[transition-state theory on HSE06//r2SCAN+rVV10 with r2SCAN+rVV10's prefactor] adsorbed Co monomer on the clean (0001) surface of beta-Si3N4 (remark: the same calculation in r2SCAN+rVV10 missed its lab check on barriers; the adatom is metastable, as it's lower once it enters or rearranges the surface; assumes that the spin changes freely along the path; the surface is metastable, as it has a lower form): jump rate per path along the easiest diffusion direction at 25 °C = 1.9e-06 s⁻¹, jump rate per path along the easiest diffusion direction at 100 °C = 0.0094 s⁻¹, jump rate per path along the easiest diffusion direction at 250 °C = 150 s⁻¹, jump rate per path along the easiest diffusion direction at 400 °C = 32000 s⁻¹
[transition-state theory on RPBE with r2SCAN+rVV10's prefactor] aluminum adatom on niobium (110) (remark: the same calculation in r2SCAN+rVV10 missed its lab check on barriers): jump rate per path along the easiest diffusion direction at 25 °C = 9.2e+07 s⁻¹, jump rate per path along the easiest diffusion direction at 100 °C = 7.7e+08 s⁻¹, jump rate per path along the easiest diffusion direction at 250 °C = 8.8e+09 s⁻¹, jump rate per path along the easiest diffusion direction at 400 °C = 3.4e+10 s⁻¹
[transition-state theory on RPBE with r2SCAN+rVV10's prefactor] sulfur adatom on iridium (111) (remark: the same calculation in r2SCAN+rVV10 missed its lab check on barriers): jump rate per path along the easiest diffusion direction at 25 °C = 110 s⁻¹, jump rate per path along the easiest diffusion direction at 100 °C = 16000 s⁻¹, jump rate per path along the easiest diffusion direction at 250 °C = 4.7e+06 s⁻¹, jump rate per path along the easiest diffusion direction at 400 °C = 1.1e+08 s⁻¹
[transition-state theory on r2SCAN+rVV10] isolated Mn adatom on Cu(110) under 3% biaxial tensile strain (remark: not checked against measurements; the adatom is metastable, as it's lower once it enters or rearranges the surface; only a scale, as the barrier is under 3 kT): jump rate per path along the easiest diffusion direction at 250 °C = 1.4e+11 s⁻¹, jump rate per path along the easiest diffusion direction at 400 °C = 2.5e+11 s⁻¹
[transition-state theory on r2SCAN+rVV10] aluminum adatom on silver (110) (remark: this method missed its lab check on barriers): jump rate per path along the easiest diffusion direction at 25 °C = 8.5e+08 s⁻¹, jump rate per path along the easiest diffusion direction at 100 °C = 4.4e+09 s⁻¹, jump rate per path along the easiest diffusion direction at 250 °C = 2.9e+10 s⁻¹, jump rate per path along the easiest diffusion direction at 400 °C = 8.3e+10 s⁻¹
[transition-state theory on RPBE with r2SCAN+rVV10's prefactor] niobium adatom on molybdenum (211) (remark: the same calculation in r2SCAN+rVV10 missed its lab check on barriers): jump rate per path along the easiest diffusion direction at 25 °C = 12000 s⁻¹, jump rate per path along the easiest diffusion direction at 100 °C = 590000 s⁻¹, jump rate per path along the easiest diffusion direction at 250 °C = 4.8e+07 s⁻¹, jump rate per path along the easiest diffusion direction at 400 °C = 5.4e+08 s⁻¹
[transition-state theory on PBEsol] zirconium adatom on zinc (0001) (remark: the same calculation in r2SCAN+rVV10 missed its lab check on barriers; the prefactor is assumed, and may be tenfold off): jump rate per path along the easiest diffusion direction at 25 °C = 0.00028 s⁻¹, jump rate per path along the easiest diffusion direction at 100 °C = 0.68 s⁻¹, jump rate per path along the easiest diffusion direction at 250 °C = 5300 s⁻¹, jump rate per path along the easiest diffusion direction at 400 °C = 810000 s⁻¹
[transition-state theory on r2SCAN+rVV10] lead adatom on tantalum (110) (remark: this method missed its lab check on barriers): jump rate per path along the easiest diffusion direction at 25 °C = 4.8e+09 s⁻¹, jump rate per path along the easiest diffusion direction at 100 °C = 1.3e+10 s⁻¹
[transition-state theory on PBEsol] magnesium adatom on ruthenium (10-10) (remark: the same calculation in r2SCAN+rVV10 missed its lab check on barriers; only a scale, as the barrier is under 3 kT): jump rate per path along the easiest diffusion direction at 250 °C = 3.2e+11 s⁻¹, jump rate per path along the easiest diffusion direction at 400 °C = 5.8e+11 s⁻¹
[transition-state theory on rev-vdW-DF2 with r2SCAN+rVV10's prefactor] a single Cl adatom on bare GaAs(110) (remark: the same calculation in r2SCAN+rVV10 missed its lab check on barriers): jump rate per path along the easiest diffusion direction at 25 °C = 1100 s⁻¹, jump rate per path along the easiest diffusion direction at 100 °C = 84000 s⁻¹, jump rate per path along the easiest diffusion direction at 250 °C = 1.2e+07 s⁻¹, jump rate per path along the easiest diffusion direction at 400 °C = 1.9e+08 s⁻¹
[transition-state theory on PBEsol with r2SCAN+rVV10's prefactor] single hydrogen adatom on a bare MgO(100) surface (remark: the same calculation in r2SCAN+rVV10 missed its lab check on barriers): jump rate per path along the easiest diffusion direction at 25 °C = 4.2e+07 s⁻¹, jump rate per path along the easiest diffusion direction at 100 °C = 7.9e+08 s⁻¹, jump rate per path along the easiest diffusion direction at 250 °C = 2.5e+10 s⁻¹, jump rate per path along the easiest diffusion direction at 400 °C = 1.9e+11 s⁻¹
[transition-state theory on PBEsol] nitrogen adatom on rhodium (111) (remark: the same calculation in r2SCAN+rVV10 missed its lab check on barriers): jump rate per path along the easiest diffusion direction at 25 °C = 1.4 s⁻¹, jump rate per path along the easiest diffusion direction at 100 °C = 550 s⁻¹, jump rate per path along the easiest diffusion direction at 250 °C = 490000 s⁻¹, jump rate per path along the easiest diffusion direction at 400 °C = 2.1e+07 s⁻¹